When Ta2Ti3VC3 (No. 156) is calculated with PET-OMAD-S (machine-learned potential), the shear modulus (VRH average) is 79.46 GPa, the Hill Young's modulus EH is 206.6 GPa, the elastic constant C11 is 364.5 GPa, the elastic constant C12 is 89.59 GPa, the elastic constant C13 is 81.82 GPa and the elastic constant C33 is 315.9 GPa.